Computed values

Task: estimate the GGA-PBEsol result for RaAg₂SiSe₄ in I222.
Answer: mh* (harmonic average over directions) 0.321 m_e, GH 13.44 GPa, isotropic Young's modulus in the Voigt–Reuss–Hill (VRH) scheme 35.96 GPa, Poisson's ratio (Voigt–Reuss–Hill average) 0.338 and polycrystalline P-wave velocity 2.970 km s⁻¹

Q: What does PBEsol+SOC give for the point defect Ga_{Ni} in Mg₄NiO₅ in C2/m (1-in-5 replacement)?
A: The net magnetic moment of the simulation cell (spin only) is 6.991 μB, the largest on-site spin moment is 1.422 μB and the maximum absolute m_orb over all atomic sites is 0.138 μB.

Task: estimate the BLYP result for HfTiSb in P4/nmm.
Answer: electronic DOS in a window of about ±0.4 eV centered on the Fermi energy 0.658 states/eV per atom

Task: estimate the HSE12s result for a film, in (10-10) orientation, of Ti₄Nb₃Pt₂ (around 8 Å in thickness, indices relative to the ordered structure's axes, outermost Pt exchanged for Pd) (remark: doubtful: this k-mesh is coarse for a metal).
Answer: WF 3.80 eV

Task: estimate the PBE0 result for Au substituting for Ca in CaGe2O5 in Pbam (1 in 4).
Answer: theoretical largest energy gap near the Fermi level 3.073 eV, theoretical E_gap (HOMO-LUMO) 3.073 eV, net magnetic moment of the simulation cell (spin only) 1 μB and largest on-site spin moment 0.585 μB

Task: estimate the HSE result for MnPdS₂(10-10) in R-3m (d_slab = 3.6 Å) (remark: doubtful).
Answer: WF 5.11 eV

Task: estimate the GGA-PBEsol result for the point defect V_{S}[0] (site 2 of 4) in TlCr₅S₈ in C2/m (28 atoms per supercell, pure elements as reference) (remark: not the ground state; doubtful: it relaxed to a cell whose proportions differ from the given one's by over 8%).
Answer: defect formation energy 3.11 eV

Q: What does r²SCAN give for N substituting for O (site 3 of 6) in Mg3InAlO6 in R3m (1 in 18)?
A: The theoretical largest energy gap near the Fermi level is 2.006 eV and the theoretical E_gap (HOMO-LUMO) is 2.006 eV.

Task: estimate the MACE-MPA-0 (machine-learned potential) result for the point defect V_{In}[0] (site 2 of 6) in In₆PAs₄Sb in P3m1 (36 atoms per supercell, pure elements as reference).
Answer: defect formation energy 2.87 eV

Q: What does HSE give for Hf₃ZrN₄O₂ in Amm2?
A: The theoretical density is 6.896 g/cm^3, the ⟨dNN⟩ is 2.015 Å, the a-axis lattice constant is 5.626 Å, the b-axis length is 5.626 Å, the c lattice constant is 10.88 Å and the mean separation ⟨d⟩ between zirconium and its 5 closest neighbors is 2.110 Å.

Task: estimate the r²SCAN result for NiCu₂Al(1 0 0) in I4/mmm (d_slab = 7.0 Å).
Answer: ⟨dNN⟩ 2.451 Å, vertical distance between the film's topmost and bottommost nuclei 5.249 Å and minimum interatomic distance 2.404 Å

Task: estimate the PET-OMat-S (machine-learned potential) result for a neutral Zn interstitial in Sr2ZnGa4Ge3 in P-4m2 (40-atom cell, from the pure elements).
Answer: defect formation energy 1.63 eV